Computed values

ordered Mg0.25Zn0.75O (Cm) by rigid-ion Morse (force field) => ΔE relative to the Pc configuration -0.055 meV atom⁻¹